With HSE06 hybrid DFT, we obtain for SrAg2SnS3Se in P1 (+0.75% uniaxial strain along [010]) a longest Sr bond length in the first coordination shell of 3.506 Å and an average Poisson strain of -0.236 %. With r2SCAN meta-GGA, we obtain for SrCa$_2$Cr$_3$Ni$_3$P$_6$ in F222 (at 3 GPa) a longest Sr bond length in the first coordination shell of 3.339 Å and a volume strain ε$_V$ of -3.829 %. With HSE06 hybrid DFT, we obtain for Lu$_2$Cu$_2$SrPbS$_6$ in Amm2 ([100] axis strained uniaxially by -0.75%) a longest Sr bond length in the first coordination shell of 3.085 Å and an average Poisson strain of 0.159 %. Calculations on SrP$_6$ in Fddd with DFT (PBEsol) yield a longest Sr bond length in the first coordination shell of 3.253 Å. Calculations on SrS$_3$ in Aea2 (under biaxial strain of -2.4% in the (001) plane) with HSE06 hybrid DFT yield a longest Sr bond length in the first coordination shell of 3.594 Å and a strain component in the direction normal to (001) of 3.365 %. With r2SCAN meta-GGA, we obtain for BaSrCuP2 in Cmc21 (+1% biaxial strain in the (001) plane) a longest Sr bond length in the first coordination shell of 3.421 Å and a strain component in the direction normal to (001) of -1.310 %. With r2SCAN meta-GGA, we obtain for Sr$_3$C in Cmme a longest Sr bond length in the first coordination shell of 4.538 Å. With r2SCAN meta-GGA, we obtain for SrAu$_2$SnSe$_4$ in I222 (at 2 GPa) a longest Sr bond length in the first coordination shell of 3.163 Å and a volume strain ε$_V$ of -6.481 %. Calculations on BaSrNi2Zn2Ge4 in C222 (at 8 GPa) with r2SCAN meta-GGA yield a longest Sr bond length in the first coordination shell of 3.287 Å and a volume strain ε$_V$ of -8.619 %. Calculations on SrMg$_4$O$_5$ in C2/m (under biaxial strain of +3% in the (001) plane) with r2SCAN meta-GGA yield a longest Sr bond length in the first coordination shell of 2.469 Å and a strain component in the direction normal to (001) of -4.175 %. Calculations on SrPtH4 in Immm with HSE06 hybrid DFT yield a longest Sr bond length in the first coordination shell of 2.734 Å. Calculations on SrCaNb$_2$O$_6$ in Pmn2$_1$ ([010] axis strained uniaxially by +2.25%) with r2SCAN meta-GGA yield a longest Sr bond length in the first coordination shell of 2.773 Å and an average Poisson strain of -0.715 %.